Computed values

The (0001) facet of PdNi2 (space group P-3m1, trigonal) (12.4 Å thick layer) was studied in DFT-r2SCAN, where its electron work function equals 4.82 eV.